Compound	Case	Method	Remark	Result
unsaturated Si bond with three Si back-bonds near the SiO2/Si0.75Ge0.25(001) interface, Si0.75Ge0.25 being strained to Si	0.8 Å into the Si0.75Ge0.25 from interface 2, total charge 0, reaction: Si• + H2 → Si-H + H	r2SCAN+rVV10	one path at one site in one model; the released atom ends up bonded, not free; an end point may not be fully relaxed; the path dips below its end; the same calculation in HSE06 missed its lab check	EFS − E(DB⁰) − E(H2, gas) 0.38 eV
dangling bond of O3≡Si• type near the Si(110)/SiO2 interface	4.3 Å into the amorphous SiO2 from interface 2, total charge 0, reaction: Si• + H2 → Si-H + H	RPBE	one path at one site in one model; the products have a lower arrangement; the same calculation in HSE06 missed its lab check	EFS − E(DB⁰) − E(H2, gas) 0.93 eV
near-interface Ga dangling bond with three N back-bonds at HfO2/GaN(0001)	0.7 Å into the GaN from interface 1, the Ga face, (0001), of GaN against HfO2, total charge 0, reaction: Ga• + H2 → Ga-H + H	LC-ωPBE	one path at one site in one model; the end was held apart, and is no minimum; the released atom ends up bonded, not free; not checked against measurements	EFS − E(DB⁰) − E(H2, gas) 1.04 eV
germanium dangling bond back-bonded to three germanium atoms near the interface of GeO2 with Ge(001)	0.9 Å into the Ge from interface 1, total charge 0, reaction: Ge• + H2 → Ge-H + H	r2SCAN+rVV10	one path at one site in one model; the end is hardly a minimum; not checked against measurements	EFS − E(DB⁰) − E(H2, gas) 1.44 eV
a Si dangling bond (backed by three N) near the interface of Si3N4 on the polar faces of GaN	1.0 Å into the amorphous Si3N4 from interface 2, the N face, (000-1), of GaN against Si3N4, total charge 0, reaction: Si• + H2 → Si-H + H	HISS	one path at one site in one model; the products have a lower arrangement; not checked against measurements	EFS − E(DB⁰) − E(H2, gas) 0.52 eV
an N dangling bond (backed by three Ga) near the interface of SiO2 on the polar faces of GaN	1.0 Å into the GaN from interface 2, the N face, (000-1), of GaN against SiO2, total charge 0, reaction: N• + H2 → N-H + H	LC-ωPBE	one path at one site in one model; the products have a lower arrangement; not checked against measurements	EFS − E(DB⁰) − E(H2, gas) 0.09 eV
an N dangling bond (backed by three Ga) near the interface of Al2SiO5 on GaN(0001)	1.1 Å into the GaN from interface 2, the N face, (000-1), of GaN against Al2SiO5, total charge 0, reaction: N• + H2 → N-H + H	r2SCAN+rVV10	one path at one site in one model; the released atom ends up bonded, not free; not checked against measurements	EFS − E(DB⁰) − E(H2, gas) -0.17 eV; energy of the separated products relative to the separated reactants -0.17 eV
near-interface C dangling bond with three Si neighbours in SiO2 on the polar 4H-SiC surfaces	0.8 Å into the 4H-SiC from interface 2, the C face, (000-1), of 4H-SiC against SiO2, total charge 0, reaction: C• + H2 → C-H + H	LC-ωPBE	one path at one site in one model; the products have a lower arrangement; the same calculation in HSE06 missed its lab check	EFS − E(DB⁰) − E(H2, gas) 0.36 eV
an N dangling bond (backed by two Si) near the interface of Si3N4 on the polar faces of Al0.25Ga0.75N	1.8 Å into the amorphous Si3N4 from interface 2, the N face, (000-1), of Al0.25Ga0.75N against Si3N4, total charge 0, reaction: among the atoms of N• + H2, a step that breaks N-H and N-H and forms N-Si, N-H and Si-H	RPBE	one path at one site in one model; the products have a lower arrangement; not checked against measurements	EFS − E(DB⁰) − E(H2, gas) 0.17 eV